First-principles data

formula, space group, case, functional, remark, γ_surf [J m⁻²]
TiW2, C2/m, "(110) surface, 7.8 Å film", DFT (PBE), -, 2.96
Zr2CN, P4/mmm, "(110) surface, 4.6 Å film", DFT-LDA, doubtful: it includes the strain energy of another functional's geometry, 2.02
CdZnTe2, R3m, "(11-20) surface, 8.9 Å film", PBE+D3, doubtful: it includes the strain energy of another functional's geometry, 0.35
AuZnGa, P-62m, "(10-10) surface, 6.3 Å film", r2SCAN meta-GGA, -, 0.86
B1 CsCl, -, "(001)-oriented surface, film thickness 10.4 Å", r²SCAN+D3(BJ), doubtful: it includes the strain energy of another functional's geometry, 0.15
PtNi3, "C2/m, #12", "(100)-oriented surface, film thickness 8.5 Å", PET-OMat-S (machine-learned potential), -, 1.85
Si3C, "R3m, #160", "(11-20)-oriented surface, film thickness 6.6 Å", r2SCAN meta-GGA, -, 1.09
Ga4AlSb5, "Imm2, #44", "(100)-oriented surface, film thickness 8.8 Å", DFT-LDA, doubtful: it includes the strain energy of another functional's geometry, 0.66
RuPt, "P-6m2, #187", "(11-20)-oriented surface, film thickness 8.2 Å", r²SCAN+rVV10, doubtful: it includes the strain energy of another functional's geometry, 2.81
V2CAs MAX phase, -, "(11-20)-oriented surface, film thickness 6.1 Å", DFT (PBEsol), -, 2.56
TaVRu2, "P4/mmm, #123", "(110)-oriented surface, film thickness 10.3 Å", rSCAN, doubtful: it includes the strain energy of another functional's geometry, 2.74
MnBi, "P6_3/mmc, #194", "(10-10)-oriented surface, film thickness 11.0 Å", r2SCAN meta-GGA, doubtful: it includes the strain energy of another functional's geometry, 0.63